According to PBE+D3(BJ), Ga$_{2}$AlAs$_{3}$ in C222, #21 has a harmonic average of the effective mass of holes over crystal directions of 0.126 mₑ and an E − E(I$\bar{4}$m2 ordering) of 0.572 meV/atom. At the DFT-PBE level, Li$_{2}$PTaO$_{6}$ in R3, #146 (remark: doubtful) shows a harmonic average of the effective mass of holes over crystal directions of 3.193 mₑ. According to DFT-PBEsol, WMoS$_{2}$Se$_{2}$ in P$\bar{3}$m1, #164 (uniaxial [1$\bar{1}$00] strain of +0.5%) has a harmonic average of the effective mass of holes over crystal directions of 1.093 mₑ. According to DFT-r2SCAN, LuYAl2O6 in R32 (external pressure of 3 GPa) has a harmonic average of the effective mass of holes over crystal directions of 0.936 mₑ. At the DFT-PBEsol level, PbCaSb$_{4}$O$_{12}$ in P$\bar{3}$1m, #162 (remark: doubtful) shows a harmonic average of the effective mass of holes over crystal directions of 2.887 mₑ. At the GLLB-SC level, TiO2(B) in C2/m (+2.4% biaxial strain in the (001) plane) (remark: doubtful) shows a harmonic average of the effective mass of holes over crystal directions of 4.292 mₑ. Experimentally, unstrained TiO2 (anatase, I41/amd) has a hole mass of 0.8 m_e. At the WC level, WMo$_{3}$Se$_{2}$Te$_{6}$ in P$\bar{6}$m2, #187 (remark: doubtful) shows a harmonic average of the effective mass of holes over crystal directions of 1.401 mₑ. At the DFT-PBEsol level, a sheet of Sb2SeTe2 (+1.5% biaxial strain in its plane) shows a harmonic average of the effective mass of holes over crystal directions of 0.482 mₑ, an E(ε) − E(0) of 3.229 meV/atom and an average in-plane stress σ$_{2D}$ (+ tensile, − compressive) of 1.162 N/m. At the vdW-DF-cx level, Al$_{2}$NP in P$\bar{6}$m2, #187 shows a harmonic average of the effective mass of holes over crystal directions of 1.269 mₑ. At the rVV10 level, SiGe in P3m1, #156 (+2% (10$\bar{1}$0) biaxial strain) (remark: doubtful: the gap is so narrow that the bands may be inverted) shows a harmonic average of the effective mass of holes over crystal directions of 0.045 mₑ. According to DFT-PBE, Sc$_{3}$YB$_{2}$N$_{6}$ in Cm, #8 has a harmonic average of the effective mass of holes over crystal directions of 1.533 mₑ. At the DFT (LDA) level, GaAlWO$_{6}$ in P$\bar{4}$2$_{1}$m, #113 shows a harmonic average of the effective mass of holes over crystal directions of 1.713 mₑ. At the DFT-PBE level, Ba2ZrHfO6 in P4/mmm (on the lattice of Ba2ZrTiO6) (remark: doubtful) shows a harmonic average of the effective mass of holes over crystal directions of 1.166 mₑ. At the mBJ level, PbZnSeTe in P3m1, #156 shows a harmonic average of the effective mass of holes over crystal directions of 0.562 mₑ. At the DFT-r2SCAN level, MoO$_{2}$Br$_{2}$ in Cc, #9 (remark: doubtful) shows a harmonic average of the effective mass of holes over crystal directions of 1.406 mₑ. According to DFT-PBE, Zn4SnSiO8 in I-4 (on the lattice of Zn4GeSiO8) (remark: doubtful) has a harmonic average of the effective mass of holes over crystal directions of 4.569 mₑ.